First-principles data

B on Hf's site in monoclinic HfO2 (space group P21/c) (charge 0, spin 1/2, about C1 symmetry, nucleus: O with 3 Hf at 2.08 to 2.19 Å and 1 O at 2.19 Å, 2.19 Å from the atom with the most spin) was studied in HSE06, where its ¹⁷O isotropic hyperfine coupling constant equals -57.1 MHz, its ¹⁷O dipolar hyperfine coupling T (A∥ = a$_{iso}$ + 2T) equals -50.4 MHz, its ¹⁷O NQCC equals -5.52 MHz, its asymmetry of the EFG tensor equals 0.43, its net spin within the atom's Voronoi cell equals 0.309 electrons and its s contribution to the site's PAW-sphere spin magnetisation equals 0.009 electrons.
Within DD-PBE0 on HSE06 geometries, a Cu-for-Al substitution (CuAl) in corundum (aluminum(III) oxide) (charge -1, spin 1/2, about C1 symmetry, nucleus: O with 4 Al at 1.84 to 2.01 Å, 4.18 Å from the atom with the most spin) is found to have a ¹⁷O isotropic hyperfine coupling constant of -2.11 MHz, a ¹⁷O dipolar hyperfine coupling T (A∥ = a$_{iso}$ + 2T) of -0.56 MHz, a ¹⁷O NQCC of 2.33 MHz and a net spin within the atom's Voronoi cell of 0.003 electrons.
An oxygen divacancy (VO–VO) in α-quartz germanium(IV) oxide (charge +1, spin 1/2, about C1 symmetry, nucleus: O with 2 Ge at 1.73 to 1.76 Å, 3.88 Å from the atom with the most spin) was studied in DD-PBE0 on HSE06 geometries (remark: this charge is never the stable one), where its ¹⁷O isotropic hyperfine coupling constant equals -16.8 MHz, its ¹⁷O dipolar hyperfine coupling T (A∥ = a$_{iso}$ + 2T) equals -7.26 MHz, its ¹⁷O NQCC equals -7.59 MHz and its net spin within the atom's Voronoi cell equals 0.040 electrons.
Within HSE06, Al on Si's site next to Ge on Si's site in alpha-quartz SiO2 (space group P3221) (charge 0, spin 1/2, about C1 symmetry, nucleus: O with 1 Ge at 1.80 Å and 1 Al at 1.84 Å, with the most spin) (remark: HSE06, which gave the structure, may spread the hole too far) is found to have a ¹⁷O isotropic hyperfine coupling constant of -44.1 MHz, a ¹⁷O dipolar hyperfine coupling T (A∥ = a$_{iso}$ + 2T) of -115 MHz, a ¹⁷O NQCC of -11.3 MHz, an asymmetry of the EFG tensor of 0.84, a net spin within the atom's Voronoi cell of 0.757 electrons and a s contribution to the site's PAW-sphere spin magnetisation of 0.011 electrons.
Within DD-PBE0 on HSE06 geometries, a Na-for-Ga substitution (NaGa) in β-gallium sesquioxide (charge -1, spin 1/2, on the Ga site with 6 O at a mean 2.00 Å, about C1 symmetry, nucleus: O with 2 Ga at 1.90 to 2.05 Å and 1 Na at 2.28 Å, with the most spin) is found to have a ¹⁷O isotropic hyperfine coupling constant of -54.5 MHz, a ¹⁷O dipolar hyperfine coupling T (A∥ = a$_{iso}$ + 2T) of -132 MHz, a ¹⁷O NQCC of -14.6 MHz and a net spin within the atom's Voronoi cell of 0.894 electrons.
A Si-site vacancy (VSi) in hafnon (hafnium(IV) silicate) (charge -2, spin 1, about C2 symmetry, nucleus: O with 1 Si at 1.62 Å and 2 Hf at 2.25 to 2.27 Å, 2.22 Å from the atom with the most spin, mean of 2 alike) was studied in HSE06 (remark: this charge is never the stable one), where its ¹⁷O isotropic hyperfine coupling constant equals -39.5 MHz, its ¹⁷O dipolar hyperfine coupling T (A∥ = a$_{iso}$ + 2T) equals -6.85 MHz, its ¹⁷O NQCC equals -3.92 MHz, its asymmetry of the EFG tensor equals 0.87, its net spin within the atom's Voronoi cell equals 0.082 electrons and its s contribution to the site's PAW-sphere spin magnetisation equals 0.010 electrons.
A Sb-for-Zr substitution (SbZr) in m-zirconium(IV) oxide (charge 0, spin 1/2, about C1 symmetry, nucleus: O with 1 Sb at 2.01 Å and 2 Zr at 2.07 to 2.17 Å, 2.01 Å from the atom with the most spin) was studied in r2SCAN on HSE06 geometries (remark: this charge is never the stable one; in a test radical the isotropic part was over 25% off the all-electron value), where its ¹⁷O isotropic hyperfine coupling constant equals -46.6 MHz and its ¹⁷O dipolar hyperfine coupling T (A∥ = a$_{iso}$ + 2T) equals -12.1 MHz.
Within DD-PBE0 on HSE06 geometries, a Ru-for-Zn substitution (RuZn) in B4 zinc monoxide (charge +3, spin 1/2, about Cs symmetry, nucleus: O with 3 Zn at 1.96 to 1.99 Å and 1 Ru at 2.08 Å, 2.08 Å from the atom with the most spin) is found to have a ¹⁷O isotropic hyperfine coupling constant of 3.29 MHz, a ¹⁷O dipolar hyperfine coupling T (A∥ = a$_{iso}$ + 2T) of -1.72 MHz, a ¹⁷O NQCC of -2.18 MHz and a net spin within the atom's Voronoi cell of 0.004 electrons.
Cu on Hf's site in HfZrO4 (space group Pc) (polar orthorhombic phase, Hf and Zr in alternate (001) planes, charge +2, spin 3/2, about C1 symmetry, nucleus: O with 1 Hf at 2.04 Å, 1 Zr at 2.15 Å and 1 O at 2.31 Å, 2.88 Å from the atom with the most spin) was studied in PBEsol on HSE06 geometries (remark: a lower, rearranged state exists), where its ¹⁷O isotropic hyperfine coupling constant equals -7.49 MHz, its ¹⁷O dipolar hyperfine coupling T (A∥ = a$_{iso}$ + 2T) equals -29.2 MHz, its ¹⁷O NQCC equals -8.82 MHz and its net spin within the atom's Voronoi cell equals 0.573 electrons.
Within DD-PBE0 on HSE06 geometries, a N-for-O substitution (NO) in rutile tin(IV) oxide (space group P4$_{2}$/mnm) (charge 0, spin 1/2, about C2v symmetry, nucleus: O with 3 Sn at 2.06 to 2.07 Å, 2.93 Å from the atom with the most spin, mean of 4 alike, the lower in isotropic coupling's size of 2 such) is found to have a ¹⁷O isotropic hyperfine coupling constant of -0.17 MHz, a ¹⁷O dipolar hyperfine coupling T (A∥ = a$_{iso}$ + 2T) of -1.56 MHz, a ¹⁷O NQCC of 6.49 MHz and a net spin within the atom's Voronoi cell of 0.006 electrons.
Within HSE06, the F-N pair (FO–NO) in bixbyite diindium trioxide (space group Ia$\bar{3}$) (charge +1, spin 1/2, about C1 symmetry, nucleus: O with 4 In at 2.17 to 2.22 Å, 2.91 Å from the atom with the most spin) is found to have a ¹⁷O isotropic hyperfine coupling constant of -8.78 MHz, a ¹⁷O dipolar hyperfine coupling T (A∥ = a$_{iso}$ + 2T) of -7.25 MHz, a ¹⁷O NQCC of 1.94 MHz, an asymmetry of the EFG tensor of 0.88, a net spin within the atom's Voronoi cell of 0.038 electrons and a s contribution to the site's PAW-sphere spin magnetisation of 0.001 electrons.
A vacancy of Zr in ZrSiO4 (space group I41/amd) (charge -3, spin 1/2, about Cs symmetry, nucleus: O with 1 Si at 1.61 Å and 2 Zr at 2.15 to 2.30 Å, 2.73 Å from the atom with the most spin, mean of 2 alike) was studied in r2SCAN on HSE06 geometries (remark: this charge is never the stable one; the state is in doubt; in a test radical the isotropic part was over 25% off the all-electron value), where its ¹⁷O isotropic hyperfine coupling constant equals -2.32 MHz and its ¹⁷O dipolar hyperfine coupling T (A∥ = a$_{iso}$ + 2T) equals -5.60 MHz.
An Y-site vacancy (VY) in cubic yttrium sesquioxide (charge +2, spin 3/2, on the Y site with 6 O at a mean 2.28 Å, about C2 symmetry, nucleus: O with 3 Y at 2.28 to 2.40 Å, with the most spin, mean of 2 alike) was studied in PBEsol on HSE06 geometries (remark: the state is in doubt; the ground state is unsure), where its ¹⁷O isotropic hyperfine coupling constant equals -7.04 MHz, its ¹⁷O dipolar hyperfine coupling T (A∥ = a$_{iso}$ + 2T) equals -28.4 MHz, its ¹⁷O NQCC equals -10.7 MHz and its net spin within the atom's Voronoi cell equals 0.619 electrons.
F on O's site next to interstitial F in InGaZnO4 (space group P2/m) (Ga and Zn ordered in rows, charge +2, spin 1, on the O site with 2 Ga and 2 Zn at a mean 1.99 Å, about C1 symmetry, nucleus: O with 1 Ga at 1.94 Å and 2 Zn at 2.05 Å, with the most spin) was studied in HSE06 (remark: the defect's images may have set the spin's place), where its ¹⁷O isotropic hyperfine coupling constant equals -26.6 MHz, its ¹⁷O dipolar hyperfine coupling T (A∥ = a$_{iso}$ + 2T) equals -59.1 MHz, its ¹⁷O NQCC equals -11.7 MHz, its asymmetry of the EFG tensor equals 0.26, its net spin within the atom's Voronoi cell equals 0.765 electrons and its s contribution to the site's PAW-sphere spin magnetisation equals 0.012 electrons.
Within r2SCAN on HSE06 geometries, the O-vacancy pair (OC–VSi) in 3C-carborundum (3C polytype, charge +1, spin 3/2, about C3v symmetry, nucleus: O with 3 Si at 1.84 to 1.85 Å, part of the defect, 3.5 Å from the atom with the most spin) (remark: a state with opposed spins is lower; not HSE06's ground state; in a test radical the isotropic part was over 25% off the all-electron value) is found to have a ¹⁷O isotropic hyperfine coupling constant of -2.35 MHz and a ¹⁷O dipolar hyperfine coupling T (A∥ = a$_{iso}$ + 2T) of -0.87 MHz.